Computed values

Compound, Space group, System, Functional, Remark, Result
Ga-Zn-O in the amorphous phase (Ga:Zn at. ratio 5:1), -, "O atom (bonded to 3 Ga; 3.90 Å from the defect) at an O vacancy holding two H (charge +2; as one H on metal and a hydroxyl; the missing O was bonded to 3 Ga; nearest metals Ga at 1.8 Å, Ga at 1.9 Å, Ga at 2.2 Å, Ga at 3.4 Å and Ga at 3.7 Å)", r2SCAN, "not checked against measurements; a learned potential made the glass; without the cell's charged background, about 0.2 eV higher per unit of positive charge; with the core hole its sign may differ", "initial-state O 1s core-level binding energy shift relative to the O average in the defect-free film 0.26 eV; O 1s BE shift (initial state only, same atom, defective minus pristine) 0.05 eV"
oxidative attack of HO2⁻ on the Si–Si bond of the SiF3–SiH3 cluster model of Si in water, -, "microsolvated by 3 additional H2O, etchant at 1 M, multistep oxidative route, not the lowest identified", ωB97M-V/SMD//B3LYP-D4, this method missed its lab check, maximum Gibbs energy rise from the reactants or any minimum to a later transition state at 25 °C 66.2 kJ mol⁻¹
cleavage of the Ge–O bond by aqueous F⁻ in the Ge(OH)2F-OGe(OH)3 cluster model of GeO2, -, "3 additional explicit H₂O, etchant at 1 mol L⁻¹, associative reaction path", r²SCAN-D4/SMD//B3LYP-D4, this method missed its lab check, Gibbs free energy of the third intermediate (adduct) relative to the separated reactants at 25 °C -10.2 kJ mol⁻¹; Gibbs free energy of the fourth transition state (Ge-O bond cleavage) relative to the separated reactants at 25 °C -8.3 kJ mol⁻¹; Gibbs free energy change from the separated reactants to the product complex at 25 °C -36.6 kJ mol⁻¹
amorphous TiO2 with 4.1 OH/nm², -, "reaction O-H* + HfCl4 → O-HfCl3* + HCl at a full inhibitor layer of bis(dimethylamino)dimethylsilane (bound by SiMe2(NMe2)2 + H* → SiC4H12N* + C2H7N; 2.0 per nm²), 10 Pa gas pressure, 1.46 nm² cell", transition-state theory on r²SCAN+rVV10, "not checked against measurements; from a constrained structure, not a true saddle; one patch of a glass that a learned potential made; the products lie above the transition state; the separated products may be too high; with estimated vibrations", "log10(r_net / s⁻¹) per site at 150 °C, competing reactions neglected 3.1; log10(r_net / s⁻¹) per site at 250 °C, competing reactions neglected 3.8; log10(r_net / s⁻¹) per site at 350 °C, competing reactions neglected 3.6"
reduced-density amorphous InGaZnO4 (ρ = 5.24 g cm⁻³), -, "O atom (bonded to 1 In, 1 Ga and 1 Zn at 1.84 to 2.08 Å), non-defective cell, melt-quench realization 8", HSE06 on r²SCAN geometries, such values missed their lab check; a learned potential made the glass, nuclear quadrupole coupling constant C_Q of ¹⁷O 5.50 MHz
rhodium silicide RhSi, Pnma, "(111) slab, outer planes as cut: Si/Rh/Si2/Rh at depths of 0.0/0.2/0.3/0.4 Å, axes: 5.6 × 3.1 × 6.4 Å", optB88-vdW//rev-vdW-DF2, not checked against measurements, surface formation energy (at mid-range chemical potentials) 1.76 J m⁻²
Ga2O3 in the amorphous state, -, O atom (of those within 4 Å) whose 1s level changes most at interstitial H (charge -1), HSE06 on r²SCAN geometries, such values missed their lab check; a learned potential made the glass; some sites aren't minima in HSE06; some sites include a lasting rearrangement of the glass; most sites probably have a lower form, mean absolute nuclear quadrupole coupling constant C_Q of oxygen-17 across 16 sites 4.64 MHz; minimum absolute nuclear quadrupole coupling constant C_Q of oxygen-17 among 16 sites 2.45 MHz; ¹⁷O C_Q magnitude (max of 16 sites) 6.45 MHz; standard deviation (1σ) of the magnitude of the ¹⁷O quadrupolar coupling constant C_Q over 16 sites 1.10 MHz
"S-decorated Si dangling bond with one back bond each to Ge, O and Si near the interface of the HfO2/SiO2 stack with Si0.75Ge0.25(001) coherently strained to Si", -, "0.6 Å into the Si0.75Ge0.25 from interface 1, its upper (001) face against SiO2", HSE06, one site in one model, "net magnetic moment (spin only) in charge state 0 1 Bohr magnetons; closest-neighbor bond length of the S atom, to Si, charge state 0 2.035 Å; partial charge of the sulfur atom from intrinsic atomic orbitals, charge state 0 -0.40 e; Hirshfeld spin population of the most spin-polarized atom, S, charge state 0 0.41 Bohr magnetons"
intermetallic CaSn, Cmcm, "geometry optimized at the r²SCAN level, axis convention c < a < b", LAK + Boltzmann transport with a constant mean free path, the same calculation in r2SCAN missed its lab check; a component's sign depends on the scattering that is assumed, "normal Hall coefficient at 295 K (low field along a, negative for n-type conduction) -19.7 ×10⁻¹⁰ m³/C; ordinary Hall effect (OHE) coefficient in a weak b-axis magnetic field at 295 K (negative for electrons) -0.043 ×10⁻¹⁰ m³/C; low-field ordinary Hall coefficient RH at 295 K for B ∥ c -3.93 ×10⁻¹⁰ m³/C; directional mean of the ordinary Hall coefficient for ωcτ ≪ 1 at 295 K (RH < 0 for electrons) -7.88 ×10⁻¹⁰ m³/C"
gamma-InSe, R3m, interstitial N, HSE06, a lower state may be missing; a charge may not be stable; this method missed its lab check, trap level Et − Ev (+/0) 0.03 eV; donor ionization energy (+/0) 1.13 eV
a-Si3N4 with 4.3 NH2/nm² and 4.3 NH/nm², -, "reaction N-[C3H7Cl2Si]* + HfCl4 → N-HfCl3* + [C3H7Cl2Si]Cl at a full inhibitor layer of trichloro(propyl)silane (bound by Si(nPr)Cl3 + H* → SiC3H7Cl2* + HCl; 2.6 per nm²), less one molecule per cell,, 10 Pa gas pressure, 1.16 nm² cell", transition-state theory on ωB97M-V//r²SCAN+rVV10, not checked against measurements; an unconfirmed saddle; its edge-sharing tetrahedra may be unusually reactive; one patch of a glass that a learned potential made; the slab has a lower form; with estimated vibrations, "Arrhenius activation energy Ea with the adsorbed state as initial state, T = 250 °C 1.31 eV; log10(k/s⁻¹) from the adsorbed state at 250 °C 0.5; log10 of the back-reaction rate constant in s⁻¹ at 250 °C 2.2; log10 of the reactive sticking probability at 250 °C -12.3"
wurtzite ZnO:La with 8.33% cation-site substitution and 4.17% of cation sites vacant for charge compensation, -, "zero pressure, one Zn42La4O48 SQS", r2SCAN, not checked against measurements, vL along c at constant D 6.06 km/s
elementary step HCOOH* → HCOO* + H* on EtCp-covered Ru(0001) (1.9 EtCp nm⁻²), -, in-plane cell area 1.59 nm², rev-vdW-DF2, this method missed its lab check on clean surfaces' barriers, "forward barrier Ea,fwd, referenced to the adsorbed reactant 0.14 eV; reverse activation energy relative to the separately adsorbed products 1.46 eV"
a free-standing (-111) film of 5 cation layers cut from monoclinic (P21/c) HfO2, -, with 4 × (O replaced by NH) on each face per 44 Å² cell, r²SCAN+rVV10, not checked against measurements, "surface formation energy (mean of both faces, relative to the crystal and free NH3 and H2O at 0 K) 3.15 J m⁻²; E_form referenced to monoclinic P21/c bulk and free molecular NH3 and H2O at 0 K 857.8 meV per cation; surface functionalization energy per O replaced by NH (from the bare film, reactant NH3, byproduct H2O, negative if downhill) 1.122 eV"
V_O in amorphous In-Ga-O (In:Ga = 1:1 at. ratio), -, "structure 4, 180 atoms per cell", DD-PBE0, a learned potential made the glass; not checked against measurements; corrected for the glass's own relaxation, "long-range diffusion barrier relative to the most stable site, q = +2 1.76 eV"
Ir(111) with one fcc-bound O atom per four top-layer Ir atoms (2×2 periodicity), -, "C atom (bonded to 3 H and In; one of 3 alike) of intact adsorbed InMe3, adsorbate coverage of 0.98 per nm²", r²SCAN on r²SCAN+rVV10 geometries, "at best metastable, as a reacted form is lower", "C Bader charge (ground state) -0.36 e; Bader atomic charge q(C) in the core-hole final state, hole charge counted -1.21 e; change in adsorbate Bader electron population from the ground state to the core-hole state (overestimates electron transfer) 0.42"
the gas-phase dissociation MoO2ClBr⁺ → MoO2Cl + Br⁺, -, -, ωB97M-V//ωB97X-D3(BJ), not checked against measurements, energy of dissociation at 0 K 3.99 eV
nickel silicide NiSi, Pnma, "Co diffusing by the vacancy mechanism, Si-site species + V_Si pair, cell setting with b < a < c", r2SCAN, not checked against measurements; an upper bound; activation energies built on it missed their lab check, "activation energy for migration in the [010] direction 0.94 eV; upper bound on the migration barrier for three-dimensional diffusion 1.53 eV; maximum saddle-point energy of the dopant-moving jumps, with the lowest dopant–vacancy pair as zero 0.39 eV"
non-crystalline In–Ga–Zn oxide with [In]:[Ga]:[Zn] = 3:1:2, -, "O atom (bonded to 1 In, 1 Ga and 2 Zn; 3.12 Å from the defect) at an O vacancy holding two H (charge 0; as two H on metals; the missing O was bonded to 1 In, 1 Ga and 2 Zn; nearest metals Zn at 1.9 Å, Ga at 1.9 Å, Zn at 2.2 Å, In at 2.8 Å and Ga at 3.4 Å)", r2SCAN, not checked against measurements; a learned potential made the glass; with the core hole its sign may differ, "initial-state O 1s core-level binding energy shift relative to the O average in the defect-free film 0.27 eV; O 1s BE shift (initial state only, same atom, defective minus pristine) -0.20 eV"
diffusion of the N vacancy along the (10-11) twin boundary in WC-type TaN, -, -, RPBE, not checked against measurements, E_segr vs the same defect in bulk TaN (<0 = bound) -1.23 eV
Σ81 (778)[1-10] symmetric tilt grain boundary in bcc Ta, -, -, r2SCAN, not checked against measurements; a lower structure may exist; may depend on the cell's size, "Griffith work of fracture to the crystal's plain, relaxed surfaces 4.60 J m⁻²"
antipolar Pbca phase of Hf0.5Zr0.5O2 with Ca substituted on 3.12% of the cation sites and 1.56% of the O sites vacant for charge compensation, -, "epitaxially strained to the (001) plane of the polar phase at +1% biaxial strain, in its own lowest-energy orientation, single Zr16Hf15CaO63 SQS", r²SCAN+rVV10, -, "effective coordination number of calcium 6.0; d_mean(Ca), bond length 2.311 Å; effective coordination number of hafnium 6.7; d_mean(Hf), bond length 2.133 Å; effective coordination number of zirconium 6.7; d_mean(Zr), bond length 2.152 Å"
Si, Fd-3m, "Sb replacing Si at a full screw dislocation, Burgers vector 1/2⟨110⟩, line along ⟨110⟩, core structure: glide set, reconstructed with a double period, one defect per 15.4 Å of line", HSE06 on r²SCAN geometries, the same calculation in r2SCAN missed its lab check, "defect–dislocation binding energy at EF = EV + 0.22 eV, positive for attraction 0.26 eV; defect–dislocation binding energy at EF = EV + 0.95 eV, positive for attraction 0.26 eV"
"single Cu adatom on bare α-quartz SiO2(0001), closed by siloxane bridges", -, -, PBEsol, the same calculation in r2SCAN+rVV10 missed its lab check on barriers; the search for paths was incomplete, "Ed (hopping, easiest direction) 0.061 eV; surface migration energy by the hopping mechanism, second easiest direction 0.061 eV"
interstitial F in amorphous In-Ga oxide (In:Ga = 1:5), -, "at a site where it rests at charge -1 as a fluoride ion, with F bonded to In at 2.15 Å, In at 2.30 Å, Fermi level at the conduction band minimum, against ½F2", HSE06 (relaxed in HSE06), a learned potential made the glass; not checked against measurements; one site in one model, formation energy in charge state -1 -2.95 eV
the reaction Al(CH3)3F* + RhF5* → Al(CH3)2F* + Rh(CH3)F5* on Al/Rh-terminated RhAl(110), -, -, rev-vdW-DF2, this method puts whole depositions too far uphill, ΔrE for separately adsorbed species 0.33 eV
amorphous Ta2O5 with 4.7 OH per nm², -, "reaction O-H* + MoOF4 → O-MoOF3* + HF, 1.27 nm² cell, gas at 10 Pa", transition-state theory on r²SCAN+rVV10, "this method missed its lab check on sticking probabilities; a lower path may exist; a proton moves first, over the path's highest saddle; one patch of a glass that a learned potential made; the slab has a lower form; with estimated vibrations", log10 of the back-reaction rate constant in s⁻¹ at 250 °C 7.8; log10 of the reactive sticking probability at 250 °C 0.0
Hf0.5Zr0.5O2 (Pca2₁), -, "(111) film, εxx = εyy = -1%, single SQS cell (Hf16Zr16O64), lowest unconstrained switching pathway found, 32 f.u. switched", HSE06 on r²SCAN+rVV10 geometries, -, theoretical electronic band gap (at the transition state) 5.81 eV
gas-phase reaction AlCl2(NCO)⁻ → AlCl2⁻ + NCO, -, -, ωB97M-V//ωB97X-D3(BJ), not checked against measurements, energy of dissociation at 0 K 4.04 eV
"dissociative (e,2e) reaction of gas-phase MoSF4 leading to neutral MoF4 and the S⁺ ion", -, -, PBE0-D3(BJ)//ωB97X-D3(BJ), not checked against measurements, thermochemical threshold at 0 K 14.04 eV
isolated neutral Fe–Ru diatomic system, -, "lowest electronic state found, relative to the separated-atom limit", scalar-relativistic CCSD(T), not checked against measurements, interaction energy at a separation of 0.7 Å 535.3 eV; interaction energy at a separation of 0.8 Å 299.1 eV; interaction energy at a separation of 0.9 Å 173.5 eV; interaction energy at a separation of 1.1 Å 60.02 eV; interaction energy at a separation of 1.3 Å 18.83 eV; interaction energy at a separation of 1.4 Å 9.864 eV
MgO, Fm-3m, Sr on Mg's site, r²SCAN with HSE06 band edges, a further charge may be stable, maximum stable charge state 1 e; minimum stable charge state 0.00 e